DFT (r2SCAN) run on cubic Ge (germanium) [Fd-3m, #227], (111)[-1-12] shear loading, all other σ_ij = 0 (remark: past the first instability in r2SCAN) finished: interatomic distance of the Ge-Ge neighbours stretched most by the load at 24.5% strain in shear = 2.567 angstrom, interatomic distance of the Ge-Ge neighbours stretched most by the load at 26.2% strain in shear = 2.585 angstrom, interatomic distance of the Ge-Ge neighbours stretched most by the load at 28% strain in shear = 2.604 angstrom